Computed values

When titanium silicide (Ti5Si3) (P6_3/mcm) is calculated with r2SCAN+SOC, the near-Fermi-level density of states (DOS, window half-width ≈ 0.4 eV) is 0.638 states/eV per atom.
We ran r2SCAN+rVV10 on Cr(Ti)^{0} (site 3 of 4) in tungsten titanium chromium carbide (WTi8CrC10) (C2/m) (40-atom cell, from the pure elements) (remark: doubtful: it includes the strain energy of another functional's geometry) and found that its defect formation enthalpy ΔH_f is 2.44 eV.
We ran r²SCAN on yttrium indium phosphide (Y2InP) (R-3m) and found that its cell parameter a is 3.918 angstrom and its lattice parameter c is 23.76 angstrom.
We ran GGA-PBEsol on barium tin oxide (BaSn2O3) (Cmcm) and found that its direction-averaged hole mass m_h (harmonic mean) is 0.285 m0.